Simulation summary

HfAuIn (space group I4/mmm) by PET-OMat-S (machine-learned potential) => min. optical phonon freq. at Γ (imag. as negative) 37.91 cm^-1
Nb$_2$WMoSe$_8$ (space group P3m1), Cr$_{Nb}$ defect (site 1 of 2), 1 in 8 by rVV10 (remark: doubtful: two programs disagree under rVV10) => net μ$_{spin}$ per cell 3.207 μB
Fr2Se (space group Fm-3m), (110) surface, 11.9 Å film by HSEsol => calculated direct gap E$_g$,dir 1.927 eV
AuNiBi$_2$(10$\bar{1}$0) (space group P$\bar{3}$m1), 15.0 Å film by r2SCAN+rVV10 (remark: doubtful) => near-Fermi-level density of states (DOS, window half-width ≈ 0.2 eV) 0.459 states/eV per atom